Computed values

crystal; system; theory; remark; result
decomposition of adsorbed Ru(PF₃)₅ to adsorbed Ru(PF₃)₄ and PF₃ over the ruthenium (0001) surface with 1.9 preadsorbed PF₃ per square nanometer; slab area 1.59 × 10⁻¹⁴ cm² per cell; harmonic transition-state theory on RPBE//rev-vdW-DF2; "the saddle is mainly another motion than the bond's breaking; may be too fast, as any rise to the separated fragments isn't counted; further bonds break past the saddle; the reactant is unbound in this method, so this means little"; "log10 of the rate constant of the forward reaction in s⁻¹ at 200 °C -6.2; log10 of the rate constant of the forward reaction in s⁻¹ at 300 °C -3.2; log10 of the rate constant of the forward reaction in s⁻¹ at 400 °C -1.1"
hydroxylated wurtzite ZnO(0001) (5.6 bridging OH/nm²); "C atom (bonded to 3 H and N; one of 2 alike) of intact adsorbed SiMe3(NMe2), θ = 0.92 nm⁻²"; r²SCAN ΔSCF on r²SCAN+rVV10 geometries; "its lab check passed, but had no case like this; the slab has an unscreened polarization field; the slab's own field lowers the top's lines by roughly 0.2 eV against the substrate's; a bond of the surface opens"; C 1s core-level binding energy (CLBE, from the surface's pre-adsorption vacuum level, aligned to one measured peak) 289.32 eV